Computed values

[transition-state theory on r2SCAN+rVV10 (no better than guessing on published processes)] pristine Cu(111) against a methylated amorphous SiO2 model of SiOCH bearing 2.8 Si-CH3 and 1.4 OH groups per nm², initial uptake of bis(ethylcyclopentadienyl)ruthenium after the inhibitor pyridine (100 Pa; a layer with a one-molecule gap in each cell wherever it stays), precursor gas at 10 Pa (remark: this method missed its lab check on sticking probabilities; first steps on ideal surfaces, not a film's selectivity; one patch of a glass that a learned potential made; the limits are for a further step that takes 1 s or no time; the slab may have a lower form; this approach missed its lab check on selectivity; uptake on Cu(111) is rough; uptake on SiOCH may be too high): log10 uptake-rate ratio, Cu(111) over SiOCH, at 150 °C (lower bound) = 2.1, orders of magnitude by which uptake on Cu(111) is faster than on SiOCH at 150 °C, upper limit = 6.1